Computed values

Task: estimate the PBE result for CCo2S (Pmn21) (-0.5% biaxial strain in the (010) plane).
Answer: strain perpendicular to the (010) plane 0.420 %

Q: What does PBE give for AuInO3 (C2/c) (-1% biaxial strain in the (010) plane)?
A: The strain perpendicular to the (010) plane is 0.431 %.

Q: What does PBE give for AsClGaLi (I212121) (-2% biaxial strain in the (010) plane)?
A: The strain perpendicular to the (010) plane is 1.580 %.

Task: estimate the PBEsol result for AlN5Sc3Y (Cm) (-0.5% biaxial strain in the (010) plane).
Answer: strain perpendicular to the (010) plane 0.321 %

Q: What does r2SCAN give for IrO8Ru3 (Cmmm) (+2% biaxial strain in the (010) plane)?
A: The strain perpendicular to the (010) plane is -0.952 %.

Q: What does PBE give for Mn6Pt5Cu (Pmmm) (-2.4% biaxial strain in the (010) plane) (remark: doubtful)?
A: The strain perpendicular to the (010) plane is 3.565 %.

Task: estimate the PBE+D3(BJ) result for HAlO2 (Cmc21) (+1.6% biaxial strain in the (010) plane).
Answer: strain perpendicular to the (010) plane -1.026 %

Q: What does PBEsol give for Ba2NbO6Sc (Pmm2) (+2.4% biaxial strain in the (010) plane)?
A: The strain perpendicular to the (010) plane is -1.516 %.

Task: estimate the PBEsol result for CoFe2Ni3Pd2 (C2/m) (+1.6% biaxial strain in the (010) plane) (remark: doubtful).
Answer: strain perpendicular to the (010) plane -0.924 %